Computed values

Formula & Space group & System & Theory & Result \\
\hline
PaCoGe & F$\bar{4}$3m, No. 216 & temperature: 900, bands: hse06, carriers: holes, doping: 19 & AMSET without the carriers' screening of phonons (r²SCAN's bands fitted to HSE06's, with spin-orbit coupling) & p-type carrier mobility at 900 K computed with AMSET 32 cm2/V·s; μ$_h$ (AMSET, 900 K, second-best axis) 32 cm2/V·s; polar optical phonon (POP) fraction of intrinsic hole scattering at 900 K 97 %; hole POP scattering rate at 900 K (undoped crystal) 94.4 per ps; hole mobility at p = 10¹⁹ cm⁻³ and 900 K (AMSET) 32 cm2/V·s; electrical conductivity σ computed with AMSET for 10¹⁹ cm⁻³ hole doping at 900 K 185 S/cm \\
ZnTeO$_4$ & P2/c, No. 13 & - & AMSET without the carriers' screening of phonons (r²SCAN's bands fitted to HSE06's, with spin-orbit coupling) & p-type carrier mobility at 900 K computed with AMSET 0.0 cm2/V·s; AMSET power factor S²σ at optimal hole doping at 900 K 2.1 μW/(cm K²); AMSET-predicted Seebeck coefficient α at n$_h$ = 10¹⁹ cm⁻³ and T = 900 K 611 μV K⁻¹; ZT_max (p-type, T = 900 K, κ$_{ph}$ assumed) 0.18; μ$_h$ (AMSET, 900 K, second-best axis) 0.0 cm2/V·s; hole POP scattering rate at 900 K (undoped crystal) 1230.2 per ps \\